Ge1 Si3 Ti4 in Cmmm by PET-OMAD-S (machine-learned potential) → ΔHf -0.60 eV atom⁻¹